With r2SCAN, we obtain for Cu replacing Ni in Li₂NiO₆I in R3 (1 in 4) a substitution energy of 0.44 eV.
Calculations on P replacing Mg in LiNbO3-type magnesium metatitanate (1 in 8) with MACE-MPA-0 (machine-learned potential) yield a substitution energy of 5.03 eV.
With r2SCAN, we obtain for Ru replacing Rh in Sr₅RhAg₂ in P1̄ (1 in 4) a substitution energy of 1.97 eV.
Calculations on Ga replacing Si (site 1 of 8) in GeSi₈C in R3m (1 in 32) with TM (remark: doubtful: it includes the strain energy of another functional's geometry) yield a substitution energy of 0.73 eV.
Calculations on S replacing Te (site 1 of 2) in ordered BeSe₀.₂₅Te₀.₇₅ in P4̄m2 (1 in 24) with MACE-MPA-0 (machine-learned potential) yield a substitution energy of -0.86 eV.
With LDA, we obtain for As replacing Sb in ZrPd₂Sb in P6₃/mmc (1 in 8) (remark: doubtful: it includes the strain energy of another functional's geometry) a substitution energy of 0.22 eV.
With MACE-MPA-0 (machine-learned potential), we obtain for Mg substituting for Be in K2SrBe2F8 in R-3m (1 in 8) a substitution energy of 0.55 eV.
With HSE06, we obtain for Rb replacing K (12-fold site) in K₃Zn₂F₇ in I4/mmm (1 in 6) (remark: doubtful: it includes the strain energy of another functional's geometry) a substitution energy of 0.14 eV.